a silicon dangling bond backed by two Si and one Ge near the interface of HfO2/SiO2 on Si0.75Ge0.25(001) biaxially strained to Si (0.4 Å into the Si0.75Ge0.25 from interface 1, the upper (001) face of Si0.75Ge0.25 against SiO2, total charge +1, reaction: Si-H + H on an anion → bare Si + H2) was studied in r2SCAN (remark: one path at one site in one model; the reactants have a lower arrangement; the same calculation in HSE06 missed its lab check), where its initial state (IS) energy with the zero set at the noninteracting neutral dangling bond, gas-phase H2 and Si0.75Ge0.25 valence-band-edge hole equals 0.12 eV. a dangling bond on a Ge atom bound to three Si atoms in the vicinity of the unstrained Si0.75Ge0.25(001)–SiO2 interface (0.5 Å into the Si0.75Ge0.25 from interface 2, total charge +1, reaction: Ge-H + H in a bond of the channel → bare Ge + H2) was studied in r2SCAN (remark: one path at one site in one model; the reactants have a lower arrangement; the same calculation in HSE06 missed its lab check), where its initial state (IS) energy with the zero set at the noninteracting neutral dangling bond, gas-phase H2 and Si0.75Ge0.25 valence-band-edge hole equals 0.33 eV.